First-principles data

wurtzite AlN, Ge_Al–O_N pair, charge -1, spin 1/2, about C1 symmetry, nucleus: Al with 1 O at 1.84 Å and 3 N at 1.90 to 1.96 Å, 2.77 Å from the atom with the most spin | r2SCAN on HSE06 geometries (remark: this charge is never the stable one; the sign means little, as η is near 1) | quadrupole coupling eQVzz/h of ²⁷Al: -3.33 MHz
α-Al₂O₃ (R-3c), C_O–Ge_Al pair, charge +1, spin 1, about C1 symmetry, nucleus: Al with 5 O at 1.84 to 1.97 Å and 1 C at 1.98 Å, 1.98 Å from the atom with the most spin | HSE06 hybrid DFT | quadrupole coupling eQVzz/h of ²⁷Al: -5.30 MHz | field-gradient asymmetry η: 0.60 | net spin on the atom (in its Voronoi cell): 0.046 electrons | net s spin on the atom (in its PAW sphere): 0.004 electrons | net p spin on the atom (in its PAW sphere): 0.015 electrons | net d spin on the atom (in its PAW sphere): 0.012 electrons